When catangasite (Ca3Ga3TaSi2O14) is calculated with DFT (r2SCAN), the highest phonon frequency ω_max is 1041 cm⁻¹, the highest zone-center longitudinal optical phonon frequency is 1039 cm⁻¹, the average phonon frequency is 407 cm⁻¹, the Debye temperature from the first moment of the phonon density of states is 781 K, the maximum phonon gap width Δω_max is 75 cm⁻¹ and the zero-point energy (ZPE) is 75.7 meV per atom.